Computed values

1. a-InGaZnO4 (low density, 5.53 g/cc), O atom (bonded to 2 In and 2 Zn; 2.72 Å from the defect) at interstitial H (charge -1; as H on metal; nearest metals Zn at 1.6 Å, Zn at 1.7 Å, Zn at 2.9 Å, Zn at 3.1 Å and In at 3.3 Å): LAK on r²SCAN geometries (remark: such values missed their lab check; a learned potential made the glass; usually not the lowest form at this charge) NQCC C_Q for ¹⁷O -2.21 MHz
2. copper (Cu) (Fm-3m), Ru_Cu-H_i pair, supercell, N_sites = 108: RPBE on rescaled r²SCAN geometries (remark: not checked against measurements; only an order of magnitude, with no vibrational entropy) common logarithm of the equilibrium pair formation constant at 100 °C (pairs over the product of unbound solutes, each normalised per host atom, at infinite dilution) 5.5, common logarithm of the equilibrium pair formation constant at 400 °C (pairs over the product of unbound solutes, each normalised per host atom, at infinite dilution) 3.4
3. P21/c-phase Hf0.5Zr0.5O2 with 6.25% of cation sites Al, 3.12% of cation sites Si and 1.56% of O sites vacant to compensate charge, fully relaxed Zr15Hf14Al2SiO63 supercell, one special quasi-random structure: hybrid DFT (HSE06) average clamped static dielectric constant 17.6, minimum principal value of the static relative permittivity tensor at fixed strain 15.3, intermediate principal static dielectric constant (strain-clamped) 17.9, largest principal static relative permittivity ε^S 19.7
4. C-type yttria, Vac(Y), charge -2, spin 1/2, on the Y site with 6 O at a mean 2.28 Å, about C1 symmetry, nucleus: Y with 6 O at 2.23 to 2.32 Å, 2.3 Å from the atom with the most spin: DD-PBE0 on HSE06 geometries (remark: this charge is never the stable one) ∫(ρ↑ − ρ↓) dV over the atom's Voronoi cell -0.006 electrons
5. interstitial C at the Σ5(210)[001] STGB in CsCl-type NiAl, 5.45 at/nm² of solute: DFT (r2SCAN) (remark: the solute changed the boundary's structure) shortest C–Ni interatomic distance 2.00 Å, shortest C–Al interatomic distance 2.22 Å, Bader charge of the C solute -1.60 e, segregation-induced normal expansion of the grain boundary, relative to the undecorated boundary 0.11 Å
6. single N2 molecule on suspended single-layer h-BN containing a one-ring, six-atom vacancy with 6 singly H-terminated edge atoms, at the top of the permeation barrier: r²SCAN+rVV10 (remark: within the noise) ν‡ along the reaction coordinate (sheet held fixed) 99 1/cm
7. wurtzite GaN with Yb on 25% of the cation sites, stress-free, one quasi-random Ga36Yb12N48 cell: DFT (r2SCAN) (remark: not checked against measurements) longitudinal bulk acoustic wave velocity along the c axis, open circuit 6.16 km s⁻¹
8. surface reaction CH3N(CH3)CH2CHN(CH3)CH3(ads) + O(ads) → CH3N(CH3)CHCHN(CH3)CH3(ads) + OH(ads) on Co(0001): optB88-vdW//rev-vdW-DF2 (remark: the same calculation in rev-vdW-DF2 missed its lab check) activation energy relative to the separately adsorbed reactants 1.24 eV
9. amorphous Ga-Zn oxide (Ga:Zn = 2:1), O atom (neighbours Ga at 1.79 Å (which has 4 O), Ga at 1.98 Å (5 O), Ga at 1.98 Å (5 O); 2.69 Å from the defect) at interstitial H (charge -1; as H on metal; nearest metals Ga at 1.7 Å, Ga at 1.8 Å, Ga at 3.2 Å, Ga at 3.3 Å and Ga at 3.6 Å): LAK on r²SCAN geometries (remark: such values missed their lab check; a learned potential made the glass; usually not the lowest form at this charge; includes a lasting rearrangement of the glass) NQCC C_Q for ¹⁷O 4.90 MHz, electric field gradient asymmetry parameter 0.73
10. gas-phase reaction PH2Et → PH3 + C2H4: ωB97M-V//PBE0-D3(BJ) (remark: not checked against measurements) single-step enthalpy barrier at 298 K 301.8 kJ/mol, ΔG^‡ for one step at 298 K, 1 bar 301 kJ/mol, ΔG^‡ for one step at 500 K, 1 bar 300 kJ/mol, ΔG^‡ for one step at 700 K, 1 bar 299 kJ/mol
11. Si3Ge (P-4m2) with In on 1.04% of the Si sites (3.8×10²⁰ cm⁻³), ordered alloy, periodic array of neutral dopants, site beside 2 Si and 2 Ge, at the undoped r2SCAN lattice, site symmetry mm2, no spin-orbit coupling: DFT (r2SCAN) (remark: not checked against measurements; another form is close in energy, and other methods may prefer it) energy of the conduction valley at 0.33 of the way from Γ to Z relative to the band edge (undoped host) 0.189 eV, change on doping in the energy of the conduction valley at 0.33 of the way from Γ to Z relative to the band edge 0.004 eV
12. porous carbon-doped oxide (SiCOH) with a methyl-to-silicon ratio of 2:3 (Si27C18O45H54 supercell), reaction Si-CH3 + H2 → Si-H + CH4 of one molecule with one Si-CH3 bond, at one 1.83 Å bond picked for a low product, with the attacked Si bonded to 3 O and 1 C, and the leaving C to 3 H and 1 Si at angles of 110°, 110° and 111° to the bond, at the transition state: r²SCAN+rVV10 (remark: the glass is a bond-switching model; other bonds change too) magnitude of the imaginary frequency with all other glass atoms fixed 1254 1/cm, distance between the attacked Si and the leaving C 2.13 Å, r(Si_attacked–H_mol) for the molecule's attacking atom 1.66 Å, r(attacking H···transferred H) 1.13 Å, separation between the departing carbon and the hydrogen being transferred 1.37 Å